Computed values

Q: What does r2SCAN give for Ti at the Σ3(111)[1-10] symmetric tilt CTB of fcc Ir (occupying Ir lattice sites, 1.3 solutes per nm²)?
A: The minimum Ti-Ir distance is 2.69 angstrom, the titanium solute charge by Bader partitioning is 1.62 e and the additional expansion perpendicular to the boundary plane vs. the clean boundary is 0.00 angstrom.